Calculated properties

Formula; Space group; Theory; Density of states at the Fermi level [per eV per atom]
intermetallic NdFe4Al8; I4/mmm; r2SCAN; 0.53
intermetallic ZrV6Sn4; R-3m; r2SCAN; 0.44